At the r²SCAN+rVV10 level, a slab model of the tetragonal Hf₀.₅Zr₀.₅O₂ (101) surface (P42/nmc, free-standing, 8 cation layers) (Miller indices referred to a 3.6 × 3.6 × 5.2 Å cell, alternating Hf and Zr planes, 4 O each replaced by 2 F per surface per 45 Å² cell) (remark: not checked against measurements; the film left that phase as it relaxed, and what it became depends on the search) shows a mean Bader charge of the cations in cation layer 7 from the higher-vacuum-level face of 2.68 e and a mean Bader charge of the cations in cation layer 8 from the higher-vacuum-level face of 2.73 e.

According to r²SCAN+rVV10, a free-standing ZrO₂ slab (parent phase: polar orthorhombic Pca21, orientation: (101), cation layers: 8) (polar axis ∥ c, double-sided H₂O adsorption at 2 per 37 Å² per face) (remark: not checked against measurements; it may have no barrier to the lower form; only metastable) has an average net cation charge from Bader analysis in cation layer 7, counted from the face with positive bound charge of 2.68 e and an average net cation charge from Bader analysis in cation layer 8, counted from the face with positive bound charge of 2.67 e.

According to r²SCAN+rVV10, a free-standing (101) film of 8 cation layers cut from polar orthorhombic (Pca21) HfO2 (polar axis c, with 3 HCl taken up on each face per 36 Å² cell, faces named by its polarization as cut) (remark: not checked against measurements; the film left that phase as it relaxed, and what it became depends on the search) has an average net cation charge from Bader analysis in cation layer 7, counted from the face with positive bound charge of 2.68 e and an average net cation charge from Bader analysis in cation layer 8, counted from the face with positive bound charge of 2.61 e.